{"compound": "Rb12Au6O", "space_group": "R-3", "method": "DFT (r2SCAN)", "principal component of the electric field gradient at the oxygen site [×10²¹ V/m²]": 0.77, "electric field gradient asymmetry η at the oxygen nucleus": 0.00, "O quadrupolar coupling constant CQ (absolute value) [MHz]": 0.475, "highest-frequency O NQR line [MHz]": 0.143}
{"compound": "C₂₂H₂₄N₆O₁₂Zn₂", "space_group": "P1̄, no. 2", "method": "r2SCAN+rVV10", "elastic modulus c45 [GPa]": -8.2, "elastic modulus c46 [GPa]": 2.7, "elastic modulus c56 [GPa]": -2.5}
{"compound": "Zr₂Mo₃Mn", "space_group": "R3̄m, no. 166", "method": "DFT (r2SCAN)", "DOS(EF) [per eV per atom]": 0.70}
{"compound": "La₃Cu₂In₃", "space_group": "P6̄2m, no. 189", "method": "DFT (r2SCAN)", "optical dielectric constant (real part, 633 nm)": -6.9, "ε2 at 633 nm": 19}
{"compound": "SrBi₂SnS₆", "space_group": "R3, no. 146", "method": "r2SCAN+rVV10", "elastic modulus c15 [GPa]": 1.0}
{"compound": "Tl₂LaCu₃F₁₂", "space_group": "P1̄, no. 2", "method": "r2SCAN+U", "Cu–F nearest-neighbor distance [angstrom]": 1.89, "La–F nearest-neighbor distance [angstrom]": 2.50, "Tl–F nearest-neighbor distance [angstrom]": 2.57}
{"compound": "Pt₂Cu", "space_group": "Pnma, no. 62", "method": "DFT (r2SCAN)", "plasma frequency [eV]": 5.25, "root-mean-square Fermi velocity [×10⁵ m/s]": 4.54, "ρλ [×10⁻¹⁶ Ω m²]": 8.84, "ωp,min [eV]": 3.71, "highest plasma frequency ωp in any direction [eV]": 6.76, "best-axis ρλ [×10⁻¹⁶ Ω m²]": 5.46}
{"compound": "LiV(HPO4)(PO4)", "space_group": "P21", "method": "hybrid DFT (HSE06)", "maximum magnitude of the atomic-sphere moment μ(V) [μB]": 0.77}
{"compound": "Rh₅Pd", "space_group": "Cmmm, no. 65", "method": "DFT (r2SCAN)", "450 nm reflectance [%]": 78, "550 nm reflectance [%]": 81, "633 nm reflectance [%]": 83, "650 nm reflectance [%]": 83}
{"compound": "Rb₃LaF₆", "space_group": "C2/m, no. 12", "method": "DFT (r2SCAN)", "energy separation between the two highest valence bands [eV]": 0.05}
{"compound": "Sc6BiAs2P3", "space_group": "C2/m", "method": "DFT (r2SCAN)", "elastic modulus c46 [GPa]": -8.8}
{"compound": "V₂InC", "space_group": "P6₃/mmc, no. 194", "method": "DFT (r2SCAN)", "DOS(EF) [per eV per atom]": 0.60}